Formula	Symmetry	System	Theory	Remark	Result
C12H24N2Se2	P-1, triclinic	-	HSE06+D3	-	mass density 1.579 g/cm^3; nearest-neighbor distance averaged over all atoms 1.133 Å; unit-cell parameter a 4.700 Å; b lattice parameter 6.171 Å; c-axis lattice parameter 13.85 Å; average distance from the Se site to its first coordination shell 1.822 Å
C1 Ge1 Si8	R3m, rhombohedral	uniaxial [11-20] strain of -3%	SCAN	-	D(E) averaged from about 0.2 eV below to about 0.2 eV above EF 0.054 states/eV per atom
Mn4 Ni1 Ta5	P4/mmm, tetragonal	biaxial ε∥ = +3%, (001) plane	r2SCAN meta-GGA	-	cell volume per atom 14.7 Å3/atom
Ag5 In3	C2/m, monoclinic	-	HSE06 hybrid DFT	doubtful: the cells may differ in a second way, such as a distortion that only some of them made, so their differences needn't come from the stated change	heat of formation -0.04 eV/atom